{"compound": "methylated amorphous SiO2 with 2.8 Si-CH3/nm² and 1.4 OH/nm² (model of SiOCH)", "system": "reaction [C4H12NSi]* + Ru(C6H6)(chd) → [C4H12NSi]Ru(C6H6)* + chd (Ru(C6H6)(chd) = (benzene)(1,3-cyclohexadiene)ruthenium) at a full inhibitor layer of bis(dimethylamino)dimethylsilane (bound by SiMe2(NMe2)2 + H* → SiC4H12N* + C2H7N; 0.7 per nm²), 1.45 nm² supercell, gas pressure 10 Pa", "method": "transition-state theory on HSE06-D3(BJ)//r2SCAN+rVV10", "remark": "not checked against measurements; from a constrained structure, not a true saddle; one patch of a glass that a learned potential made; the products lie above the transition state; the slab may have a lower form; with estimated vibrations", "log10 of the net rate per site in s⁻¹, ignoring competing reactions (150 °C)": -25.1, "log10 of the net rate per site in s⁻¹, ignoring competing reactions (250 °C)": -20.7, "log10 of the net rate per site in s⁻¹, ignoring competing reactions (350 °C)": -17.8}